Calculated properties

| Compound | Symmetry | Method | Remark | Relative energy vs. the C2/m polymorph [meV per atom] |
|---|---|---|---|---|
| SnSi2 | P6/mmm | GFN1-xTB (tight binding) | doubtful: it relaxed to a cell whose proportions differ from the given one's by over 8% | 288.4 |
| AsSb | P21/m | LDA (VWN) | doubtful: it includes the strain energy of another functional's geometry | 118.9 |
| Ti5Ir | P4/mmm | HSE12+SOC | doubtful: it includes the strain energy of another functional's geometry | 16.93 |
| LuGaO3 | P6_3/mmc | DFT-PBEsol | - | -112.3 |